Simulation summary

Zr3GeO8 [I-42m], In on the Zr site (8-fold site), 1 out of 6 | PBEsol (remark: doubtful: the moment doesn't fit the electron count, so bands are partly filled on this k-mesh) | total magnetization of the cell 0.715 Bohr magnetons | maximum site-projected spin moment 0.054 Bohr magnetons
SrZnO2 [Pnma], (001) surface, 11.3 Å thin film | PBEsol | electron affinity (EA) 3.53 eV
Na4TlCl4Br [R-3m] | PBEsol | me* 1.05 mₑ
PtCuSn2, (10-10) film, about 11 Å thick, with Ge for the outermost Sn | LDA | E_vac − EF 4.82 eV
rutile GeO2 [P42/mnm], (100) surface, 9.0 Å film | PBE | avg. NN distance rNN 1.872 Å | film thickness measured between the outermost atomic centers 8.695 Å | minimum interatomic distance 1.838 Å
Nb2SiN [P4/mmm] | revPBE | average volume per atom 14.3 A^3/atom
Ge5Si [P6_3mc], P on the Si site, 1 out of 6 | PBE | a-axis length 4.034 Å | cell length c 19.90 Å | average distance from the dopant site to its 4 nearest neighbors 2.464 Å | per-atom volume change ΔV/V0 0.230 %
Zr2CN [Pm], Cl on the C site (site 2 of 4), 25% Cl doping | PBEsol | density of states within about 0.4 eV of the Fermi energy 0.347 states/eV per atom